DFT results

We ran DFT-PBEsol on CdZnSe2 (P-4m2) and found that its polycrystalline transverse sound velocity is 1.934 km s⁻¹ and its Debye temperature ΘD from the average sound velocity is 220.6 K.
When LiPSe2 (P4/mmm) is calculated with WC, the polycrystalline transverse sound velocity is 3.000 km s⁻¹ and the Debye temperature ΘD from the average sound velocity is 377.4 K.
In the lab, InP (F-43m) shows a Debye temperature of 425 K. In the lab, InP (zincblende, F-43m) shows a transverse speed of sound of 3.1 km/s (300 K). We ran DFT-r2SCAN on wurtzite indium monophosphide (P6₃mc) and found that its polycrystalline transverse sound velocity is 2.698 km s⁻¹ and its Debye temperature ΘD from the average sound velocity is 303.3 K.
When GeSi7C8 (P3m1) is calculated with DFT-PBE, the polycrystalline transverse sound velocity is 7.139 km s⁻¹ and the Debye temperature ΘD from the average sound velocity is 1061 K.
We ran DFT-PBE on WTa (Cmmm) and found that its polycrystalline transverse sound velocity is 2.069 km s⁻¹ and its Debye temperature ΘD from the average sound velocity is 269.6 K.
We ran DFT-PBE on Hg₃SeTe₂ (P3m1) (on the lattice of Cd3SeTe2) (remark: doubtful: the k-mesh, or the interpolation on it, may be too coarse) and found that its polycrystalline transverse sound velocity is 1.259 km s⁻¹ and its Debye temperature ΘD from the average sound velocity is 130.3 K.
We ran DFT-PBEsol on K₂SbNbO₆ (Pm) (remark: doubtful: it relaxed to a cell whose proportions differ from the given one's by over 8%) and found that its polycrystalline transverse sound velocity is 4.452 km s⁻¹ and its Debye temperature ΘD from the average sound velocity is 629.7 K.
When YSc₂In₃N₆ (I4mm) is calculated with PET-OMAD-S (machine-learned potential), the polycrystalline transverse sound velocity is 3.998 km s⁻¹ and the Debye temperature ΘD from the average sound velocity is 570.2 K.